{"compound": "WMo7O24", "space_group": "P1", "method": "r2SCAN+U", "total magnetic moment per atom [μ_B/atom]": 0.00}
{"compound": "CoNiBe2", "space_group": "Pmc21", "method": "r2SCAN", "bulk modulus [GPa]": 178}